Simulation summary

We ran r²SCAN with HSE06 band edges on the crystalline Tc₃Ru/a-ZrO₂ interface, with 7 O/nm² at the interface (remark: a learned potential made the glass; doubtful) and found that its p-type Schottky barrier is 3.029 eV.
We ran r²SCAN with HSE06 band edges on crystalline CrNb on amorphous ZrO2 with 2 O/nm² between them (remark: a learned potential made the glass; doubtful) and found that its p-type Schottky barrier is 4.025 eV.
When the crystalline Ti₃WC₄/a-ZrO₂ interface, with 7 O/nm² at the interface is calculated with r²SCAN with HSE06 band edges (remark: a learned potential made the glass; doubtful), the p-type Schottky barrier is 4.029 eV.
When the Ni₃Ti/a-Al₂O₃ interface is calculated with r²SCAN with HSE06 band edges (remark: a learned potential made the glass; doubtful), the p-type Schottky barrier is 4.198 eV.
We ran r²SCAN with HSE06 band edges on the crystalline MoAlN₂/a-Al₂O₃ interface, with 7 O/nm² at the interface (remark: a learned potential made the glass; doubtful) and found that its p-type Schottky barrier is 2.947 eV.
We ran r²SCAN with HSE06 band edges on the InNi/a-HfO₂ interface (remark: a learned potential made the glass; doubtful) and found that its p-type Schottky barrier is 3.819 eV.
When NbTa on amorphous HfO2 is calculated with r²SCAN with HSE06 band edges (remark: a learned potential made the glass; doubtful), the p-type Schottky barrier is 4.148 eV.
We ran r²SCAN with HSE06 band edges on the Pt/a-HfO₂ interface (remark: a learned potential made the glass; doubtful) and found that its p-type Schottky barrier is 2.774 eV. In experiments on Pt on HfO2, the Schottky barrier for holes is 2.8 eV (film, 298 K, insulator valence band top to Pt Fermi level, XPS valence band spectra).
When the crystalline IrRu/a-ZrO₂ interface, with 2 O/nm² at the interface is calculated with r²SCAN with HSE06 band edges (remark: a learned potential made the glass; doubtful), the p-type Schottky barrier is 2.968 eV.
When the crystalline V₃MoC₄/a-ZrO₂ interface, with 2 O/nm² at the interface is calculated with r²SCAN with HSE06 band edges (remark: a learned potential made the glass; doubtful), the p-type Schottky barrier is 3.981 eV.
We ran r²SCAN with HSE06 band edges on Lu3Ti on amorphous SiO2 (remark: a learned potential made the glass; doubtful) and found that its p-type Schottky barrier is 5.854 eV.
We ran r²SCAN with HSE06 band edges on the Ni₃Cr/a-HfO₂ interface (remark: a learned potential made the glass; doubtful) and found that its p-type Schottky barrier is 3.605 eV.
We ran r²SCAN with HSE06 band edges on the largely disordered Cd/a-Al₂O₃ interface, with 2 O/nm² at the interface (remark: a learned potential made the glass; doubtful) and found that its p-type Schottky barrier is 3.518 eV.
When the Ag₃Ru/a-Al₂O₃ interface is calculated with r²SCAN with HSE06 band edges (remark: a learned potential made the glass; doubtful), the p-type Schottky barrier is 4.168 eV.
We ran r²SCAN with HSE06 band edges on the crystalline NbAlC₂/a-Al₂O₃ interface, with 4.5 O/nm² at the interface (remark: a learned potential made the glass; doubtful) and found that its p-type Schottky barrier is 4.395 eV.
We ran r²SCAN with HSE06 band edges on the BePt/a-HfSiO₄ interface (remark: a learned potential made the glass; doubtful) and found that its p-type Schottky barrier is 4.295 eV.
When the crystalline Hf₃WN₄/a-HfO₂ interface, with 4.5 O/nm² at the interface is calculated with r²SCAN with HSE06 band edges (remark: a learned potential made the glass; doubtful), the p-type Schottky barrier is 3.769 eV.
When Nb3Ag on amorphous HfO2 is calculated with r²SCAN with HSE06 band edges (remark: a learned potential made the glass; doubtful), the p-type Schottky barrier is 4.095 eV.
When TaY on amorphous ZrO2 is calculated with r²SCAN with HSE06 band edges (remark: a learned potential made the glass; doubtful), the p-type Schottky barrier is 4.39 eV.
When crystalline NbOs on amorphous ZrO2 is calculated with r²SCAN with HSE06 band edges (remark: a learned potential made the glass; doubtful), the p-type Schottky barrier is 3.908 eV.
When the crystalline Hf₃TaN₄/a-HfO₂ interface, with 2 O/nm² at the interface is calculated with r²SCAN with HSE06 band edges (remark: a learned potential made the glass; doubtful), the p-type Schottky barrier is 4.078 eV.
When amorphous Nb0.8Ta0.2O2.5 on 4H-SiC is calculated with r²SCAN with hybrid band edges (remark: a learned potential made the glass), the valence-band offset ΔEv (hole barrier) is 2.146 eV.
When the crystalline HfNbC₂/a-Al₂O₃ interface, with 2 O/nm² at the interface is calculated with r²SCAN with HSE06 band edges (remark: a learned potential made the glass; doubtful), the p-type Schottky barrier is 2.68 eV.
We ran r²SCAN with hybrid band edges on a-Ti₀.₇Ta₀.₃O₂.₁₅ deposited on GaN (remark: a learned potential made the glass) and found that its valence-band offset ΔEv (hole barrier) is 1.025 eV.